Simulation summary

[r2SCAN meta-GGA] CsScGeBr6 (P312): enthalpy of formation = -1.66 eV atom⁻¹
[DFT-LDA] Mg2GaAl2 (P2/m) (remark: doubtful: it includes the strain energy of another functional's geometry): enthalpy of formation = -0.03 eV atom⁻¹
[r²SCAN+D3(BJ)] TiSn4S9Se (Cm), two-dimensional structure, layer number N = 1: enthalpy of formation = -0.67 eV atom⁻¹
[MACE-MPA-0 (machine-learned potential)] NiPd3Ge4 (Cc): enthalpy of formation = -0.40 eV atom⁻¹
[DFT (PBEsol)] V2MoB4 (Immm): enthalpy of formation = -0.73 eV atom⁻¹
[PET-OMat-S (machine-learned potential)] Tl2TeCl4IBr (I4): enthalpy of formation = -0.90 eV atom⁻¹
[HSE06+D3(BJ)] W3ReSe7Te (Pm) (remark: doubtful: it includes the strain energy of another functional's geometry): enthalpy of formation = -0.42 eV atom⁻¹
[r²SCAN-L] Hf2Mo2C3Si (P3m1) (remark: doubtful: it includes the strain energy of another functional's geometry): enthalpy of formation = -0.51 eV atom⁻¹